Simulation summary

| Formula | Symmetry | Theory | mh* along b [m_0] |
|---|---|---|---|
| Bi3(O2)(PO4)3 | C2 | r²SCAN | 45 |